First-principles data

Task: estimate the r2SCAN+rVV10 on rescaled r2SCAN geometries result for the point defect C_i in Nb2N (P-31m) (a further low-energy defect structure, host N dislodged to an off-lattice position by C taking its site, 6 Nb and 1 N around the C atom, which lies 0.14 Å from the closest ideal N site) (remark: not checked against measurements; the lowest interstitial has a host atom off its site, which may take a high barrier to reach).
Answer: relative energy (above r2SCAN's most stable site, which has C next to 6 Nb, host N displaced off the lattice sites; without zero-point energy) 0.05 eV